Computed values

compound & case & functional & remark & relative weight of the specified vibration in the band [%] \\
\hline
amorphous InGaZnO4 with 6.9 OH per nm² & band of the skeletal bend at OH bonded to Ga and In (mixed with the skeletal bend at C bonded to three C and N; In-O stretch of OH bonded to Ga and In; one mode per cell) at the reacting site before the step O-SiH2(NHtBu)* + H2O → O-SiH2(OH)* + tBuNH2 (earlier: SiH2(NHtBu)2 binds at O-H and loses NHtBu as tBuNH2), 1.2 nm² cell & r2SCAN+rVV10 & one small patch, and a learned potential made the glass; less sure, as it couples to atoms that were held & 23 \\
clean (110) surface of molybdenum & band of the bend of CH bonded to two C and two Mo (mixed with the C-C stretch of CH bonded to two C and Mo; C-C stretch of CH bonded to two C and two Mo; the 2nd highest in wavenumber of 7 such; one mode per cell) at the reacting site after the step RuCp2 → Ru(C5H5)* + C5H5*, 1.1 nm² cell & r2SCAN+rVV10 & the product may have lower forms & 50 \\